- gaseous Ga(C5Me5), name: (pentamethylcyclopentadienyl)gallium: binary-encounter-Bethe (BEB) theory on Hartree-Fock orbitals with an ωB97M-V threshold (remark: this method missed its lab check) peak electron-impact TICS 27.4 Å²
- amorphous SiO2 with 4.1 OH per nm², etch step (*O)SiF3 + HF(g) + MeOH(g) → *OH + CH3OH(g) + SiF4(g) (HF breaking the last Si-O back bond, with MeOH as the proton's relay; once the site has reacted with 2 HF), at the Si that starts bonded to F at 1.56, F at 1.57, F at 1.57 and O at 1.60 Å, whose 1.60 Å bond breaks, 1.45 nm² cell: rev-vdW-DF2//r2SCAN+rVV10 (remark: r2SCAN+rVV10 missed its lab check on barriers; a better way to the gas may need less; a higher saddle may lie on the way; a lower path may exist; one patch of a glass that a learned potential made; one site of one small amorphous model; the saddle covers only a later part of the step; the surface is metastable, as it has a lower form) effective activation energy E_a,eff (largest rise from any state to any subsequent state, desorption included) 1.41 eV
- ordered Ga₀.₅Al₀.₅Sb (space group P4̄m2), Be dopant on a Ga site, ordered alloy: HSE06 (remark: not checked against measurements) max. stable charge state q 0.00 e, lowest stable charge state -1 e
- normal Hf-O bond near the interface of a-HfO₂ on a MoS₂ monolayer, 2.1 Å into the amorphous HfO2 from interface 1, total charge 0, reaction: Hf-O + HF → Hf-F + H-O: HISS (remark: one path at one site in one model; the start was held apart, and is no minimum; not checked against measurements) relative energy of the initial state (zero: separated neutral site and HF gas molecule) 0.49 eV
- bare Si(100) surface, p(2×2) buckled-dimer reconstruction, reaction H2O → OH* + H* (dissociative adsorption), A_cell = 1.18 nm²: r2SCAN+rVV10 (remark: the path was followed in a higher electronic state) ZPVE correction to the reaction energy from separated reactants to the product 0.02 eV
- TiI₄ on Si-terminated C54 TiSi₂(111) with 5.9 preadsorbed I atoms per nm², slab cell with a surface area of 1.36 nm²: rev-vdW-DF2 (remark: the layer has a lower arrangement that the search missed) longest Ti-I bond length in the adsorbate 2.56 angstrom
- alpha-quartz GeO2 (space group P3121), Mg on Ge's site, net spin 0 μB at charge 0 and 1 μB at charge -1, in a metastable form at charge 0: HISS (remark: it has rearranged away from the named sites; a lower electronic state was found; such values missed their lab check) Franck–Condon energy E_FC in final charge state 0, from the ground-state geometry of initial charge state -1 3.21 eV
- P_In point defect near the interface of a coherent In₀.₅Ga₀.₅As epilayer on InP(001), 6.8 Å into the InP from interface 1, site bonded to 4 P: TASK (remark: one site in one model; one charge is only metastable; the same calculation in HSE06 missed its lab check) Fermi level position above the In₀.₅Ga₀.₅As VBM where the stable charge state changes between 0 and -1 1.15 eV
- gas-phase ligand exchange Rh(hfac)(CO)2 + Si2H6 → RhH(CO)2 + CF3C(O)CHC(CF3)OSiH2SiH3, hfac: hexafluoroacetylacetonate: transition-state theory with Eckart tunneling on ωB97M-V//ωB97X-D3(BJ) (remark: not checked against measurements) log₁₀ of the second-order rate constant (cm³ molecule⁻¹ s⁻¹) in the infinite-pressure limit at 100 °C -29.6, log₁₀ of the second-order rate constant (cm³ molecule⁻¹ s⁻¹) in the infinite-pressure limit at 200 °C -26.5, log₁₀ of the second-order rate constant (cm³ molecule⁻¹ s⁻¹) in the infinite-pressure limit at 300 °C -24.4, log₁₀ of the second-order rate constant (cm³ molecule⁻¹ s⁻¹) in the infinite-pressure limit at 400 °C -22.9
- combined attack of HF and H₃O⁺ in water that cleaves the Ti–N bond of the oxidized titanium nitride surface model Ti(OH)₃-NHTi(OH)₃, 3 more waters included explicitly, 1 mol dm⁻³ etchant with its components already associated, metal first takes up the new ligand: ωB97M-V/SMD//B3LYP-D4 (remark: this method missed its lab check; the metal has fewer neighbors than in many solids, so may react far more easily than its film; the metal may hold too few waters; ωB97M-V's barriers on metals are below measured ones; forms with a further bridge, which can be much lower, were left out) contribution of the gas-phase electronic energy to Δ‡G at T = 25 °C 92.6 kJ/mol, solvation part of ΔG_act (continuum model, T = 25 °C) -45.6 kJ/mol, contribution of the zero-point energy change to the free energy of activation at 25 °C -5.2 kJ/mol, thermal enthalpy component of the free energy barrier at 25 °C -4.1 kJ/mol, entropy term (-TΔS) of the free energy barrier at 25 °C 9.2 kJ/mol
- Ge–Ge bond cleavage in GeH(OH)₂-GeH₃ (Ge cluster model) by H2O, assisted by H₃PO₄, in aqueous solution, adduct-free direct pathway, 1 M etchant, 3 added explicit waters: LC-ωPBE-D3(BJ)/SMD//B3LYP-D4 (remark: this method missed its lab check; the change with temperature is unreliable; ωB97M-V's barriers for Ge and SiGe are far above those from measured etch rates) log10 of the Eyring rate constant per bond (s⁻¹) at 80 °C and 1 M etchant -13.1, log10 of the Eyring rate constant per bond (s⁻¹) at 160 °C and 1 M etchant -10.2
- H₂O₂(ads) on bare β-phase Si₃N₄(0001), coverage 0.67 per nm², reacted: split into 2 × OH (on Si), 1 O-O bond opened: HSE06-D3//r2SCAN+rVV10 (remark: not checked against measurements; the surface is metastable, as it has a lower form; other products may be lower) adsorption energy with surface reaction, referenced to the gas-phase molecule (exothermic negative) -6.31 eV
- the aqueous half-reaction [WOCl2(OH)2(H2O)]⁻ + H⁺ + e⁻ ⇌ [WCl2(OH)3(H2O)]⁻: PBE0-D3(BJ)/SMD//B3LYP-D4 with 12 explicit outer waters (remark: the method's mean absolute error on like measurements is 0.19 V) standard reduction potential on the SHE scale -0.49 V
- GaN(101̄0) (clean surface), surface N atom (bonded to 3 Ga, and to Si of the adsorbate; 0.1 Å above the adsorbate-free surface's top heavy atom) beside reacted SiHMe3 (split into C2H7Si (on N) and CH3 (on Ga)), surface concentration Γ = 1.01 nm⁻²: r2SCAN on r2SCAN+rVV10 geometries (remark: other products may be lower) N Bader charge (ground state) -1.88 e, final-state partial charge on N from Bader analysis, including the charge of the core hole -1.50 e
- the reaction Co(iPr-amd)2* → Co(CH3CH(CH3)NC(CH3)NC(CH3)CH3)(iPr-amd)* + H* on Co/Si-terminated CoSi(100) precovered with 20.5 Co per nm², 1.56 nm² cell, iPr-amd: N,N'-diisopropylacetamidinate: optB88-vdW//rev-vdW-DF2 (remark: the same calculation in rev-vdW-DF2 missed its lab check on clean surfaces' barriers) activation energy from the adsorbed reactant 0.87 eV, transition-state energy relative to the gas-phase reactant -4.21 eV, TS energy shift, covered minus clean surface, gas-referenced -0.61 eV
- TiC (space group Fm3̄m), Hf dopant on a Ti site: optB86b-vdW on r2SCAN geometries (remark: not checked against measurements) dissolution energy of Hf with elemental bulk Hf and Ti as reference states 0.30 eV
- reaction NiCp2* + H* → Ni(Cp)* + CpH* on Al-terminated Ni2Al3(10-11): r2SCAN+rVV10//rev-vdW-DF2 (remark: the same calculation in rev-vdW-DF2 missed its lab check; may include the slab's own magnetism; the path may rise further; only an estimate, as no saddle converged) E_a relative to separately adsorbed reactants 1.85 eV
- the reactant complex of the gas-phase abstraction Al(CH3CH(CH3)O)(CH3)2 + F → Al(CH3CH(CH2)O)(CH3)2 + HF, doublet: ωB97M-V//ωB97X-D3(BJ) (remark: not checked against measurements) H − H(separated reactants) at 298 K -340.6 kJ/mol
- amorphous SiO₂ film on amorphous InGaZnO₄, Ga atom (bonded to 4 O at 1.81 to 1.89 Å; 2.2 Å from the defect's centre; 4.4 Å into the amorphous InGaZnO4 from the interface) at a Ga vacancy with added 2 H (charge -1; 2.4 Å into the amorphous InGaZnO4 from the interface) in a stack: r2SCAN ΔSCF on HSE06 geometries (remark: atoms' shifts narrowly missed their lab check; one small model of the interface; includes a wider rearrangement of the stack; atoms move off their sites) Ga 2p XPS peak shift toward higher binding energy from the average position inside the amorphous InGaZnO₄ before the defect is introduced -0.03 eV
- MgCl₂(101̄4), reaction Mg(SCH3)* + Cl* + CH3SH(g) → Mg(SCH3)2* + HCl(g) at a top Mg atom (originally bonded to 5 Cl), 1.56 nm² slab cell: r2SCAN+rVV10 (remark: not checked against measurements) ΔE of ligand uptake 0.69 eV
- adsorbate-free Ir(111), band of the bend of CH bonded to two C, Ir and Pt (mixed with the bend of CH bonded to two C and Pt; twist of CH2 bonded to C and Ir; the 2nd highest in wavenumber of 5 such; one mode per cell) at the reacting site after the step Pt(MeCp)Me3 → C9H15Pt* + H* (Pt(MeCp)Me3 dissociates at a C-H bond of the ring's methyl), 1.0 nm² per periodic cell: r2SCAN+rVV10 (remark: such values missed their lab check in r2SCAN+rVV10; the product may have lower forms) harmonic vibrational frequency 1230 cm^-1, harmonic vibrational frequency upon H-to-D isotopic substitution 981 cm^-1
- gaseous Zr(SMe)4, name: tetrakis(methanethiolato)zirconium: G0W0@ωB97X-D3(BJ)//ωB97X-D3(BJ) (remark: not checked against measurements) IE of occupied level 7, numbered from the top with degenerate levels merged 15.4 eV, IE of occupied level 8, numbered from the top with degenerate levels merged 19.8 eV, IE of occupied level 9, numbered from the top with degenerate levels merged 24.0 eV, IE of occupied level 10, numbered from the top with degenerate levels merged 36.9 eV
- germanium at the coincidence-lattice interface of iridium (111) with the titanium-terminated (111) face of TiN, 1.02 nm² of interface per solute atom, surface cell ratio 16:13, relative rotation 13.9°, residual TiN strain 0.8% / 0.8%: RPBE (remark: the same calculation in r2SCAN missed its lab check; an idealized interface, with no sites tried inside the TiN; the conductor would break within itself first) Rice-Wang ΔW_sep per solute, solute retained on the cleaved TiN surface (< 0 embrittling) -1.09 eV
- TiN(001)/a-SiO₂/TiN(001) MIM structure with 1.7 added oxygen atoms per nm², interstitial O (1.8 Å into the amorphous SiO2 from the electrode's outer plane; nearest its centre are O at 0.0 Å, Si at 1.6 Å and Ti at 1.8 Å) in a stack: PBEsol on r2SCAN geometries (remark: atoms' shifts narrowly missed their lab check; one small model of the interface) defect-induced ΔE_B(N 1s) (initial state, averaged over 2 atoms 2.9 Å from the defect center) -0.05 eV, defect-induced N 1s core-level binding-energy shift without final-state effects, for an individual atom 3.1 Å from the defect centre -0.13 eV, defect-induced O 1s core-level binding-energy shift without final-state effects, for an individual atom 3.2 Å from the defect centre 0.01 eV, defect-induced Ti 2p core-level binding-energy shift without final-state effects, for an individual atom 3.3 Å from the defect centre 0.04 eV, defect-induced Ti 2p core-level binding-energy shift without final-state effects, for an individual atom 3.4 Å from the defect centre 0.05 eV, defect-induced Ti 2p core-level binding-energy shift without final-state effects, for an individual atom 3.7 Å from the defect centre 0.02 eV
- a-InGaZnO₄ (cooling rate 3 K/ps), O atom (bonded to 2 In and 1 Zn; 3.59 Å from the defect) at an O vacancy with one H 2.2 Å away (charge -1; as H on metal; the missing O was bonded to 1 In, 1 Ga and 2 Zn; the metals nearest to the vacant site are Ga at 1.7 Å, Zn at 1.8 Å, Zn at 2.3 Å, In at 2.4 Å and Zn at 2.9 Å): HSE06 on r2SCAN geometries (remark: such values missed their lab check; a learned potential made the glass; metals trap two of the electrons, and in HSE06 such forms are almost never as stable as charge +1) ¹⁷O quadrupole coupling C_Q (eQV_zz/h) 4.22 MHz
- HfO2 (space group Pca21), interstitial Co: r2SCAN shortest Co–O bond length, q = -3 1.99 angstrom
- H-terminated Si₀.₅Ge₀.₅(100)-(2×1) (one H per dimer atom), recoil ejection of SiH from the surface, SiH kicked collectively along the outward normal, 2 Si–Si + 1 Si–Ge bonds to the surface, Si depth 1.54 Å below the top atom, cell area 1.22 nm², 0 K: PBEsol on r2SCAN geometries (remark: not checked against measurements) E_removal (neutral SiH to infinite separation, unrelaxed) 6.97 eV
- bond-breaking step MoF₆* → MoF₅* + F* on silicon-precovered molybdenum (321), 5.4 Si nm⁻², slab cell with a surface area of 1.11 nm²: harmonic transition-state theory on RPBE//rev-vdW-DF2 (remark: may be too fast, as any rise to the separated fragments isn't counted; further bonds break past the saddle) log₁₀ of the forward rate constant k_f (s⁻¹) at 200 °C 6.9, log₁₀ of the forward rate constant k_f (s⁻¹) at 300 °C 7.9, log₁₀ of the forward rate constant k_f (s⁻¹) at 400 °C 8.6, base-10 logarithm of the reactive sticking coefficient at 300 °C 0.0
- WS₂, primary W recoil, 2H polytype, bonded to 6 S, 150-atom supercell at 0 K, r2SCAN+rVV10 lattice, recoil along [-1 0.52 0.48 0.11], 36° off a bond direction, passing 0.9 Å from the W atom 3.0 Å ahead: r2SCAN molecular dynamics (remark: not checked against measurements) displacement threshold energy E_d for creating a stable defect of any kind 34.2 eV, E_d (Frenkel defect, not necessarily of the primary knock-on atom) 34.2 eV
- the third transition state in the aqueous cleavage of the Ge-Ge bond of Ge(OH)2F-GeH3 (a cluster model of germanium) by water, 3 further explicit waters, in pure water, associative path; at this point: H transfer: B3LYP-D4/C-PCM length of the Ge–Ge bond to the leaving group 4.367 angstrom, abs(ν_imag) 440 cm^-1
- wurtzite InN, Mo dopant on an In site, q = +3, defect density 1×10²⁰ cm⁻³, without phonon-carrier scattering: HSE06 (partly with r2SCAN force constants) + T-matrix and Boltzmann transport (remark: the same calculation in r2SCAN missed its lab check on dopants that give free carriers; the defect's scattering is probably a little low; the change in the bonds probably reaches beyond the atoms calculated; from a small supercell, whose images affect the defect strongly) avg. phonon-defect scattering rate (ΔIFC only, f = 0.5 THz) 0.021 ns⁻¹, avg. phonon-defect scattering rate (ΔIFC only, f = 1 THz) 0.37 ns⁻¹, avg. phonon-defect scattering rate (ΔIFC only, f = 1.5 THz) 2.3 ns⁻¹, avg. phonon-defect scattering rate (ΔIFC only, f = 2 THz) 9.0 ns⁻¹, avg. phonon-defect scattering rate (ΔIFC only, f = 3 THz) 73 ns⁻¹, avg. phonon-defect scattering rate (ΔIFC only, f = 4 THz) 91 ns⁻¹
- Y₂O₃(111) (bixbyite, fluorinated, bridging F at 3.1 nm⁻²), C atom (in C2H3O2; bonded to 2 O and C) of reacted acetic acid (split into C2H3O2 (on Y) and H (on O)), surface concentration Γ = 0.52 nm⁻²: PBEsol ΔSCF on r2SCAN+rVV10 geometries (remark: its lab check passed, but had no case like this; other products may be lower; less sure, as electrons probably drifted into a level that the hole pulls down) C 1s BE (vs. E_vac of the adsorbate-free surface, one-point calibration to experiment) 293.39 eV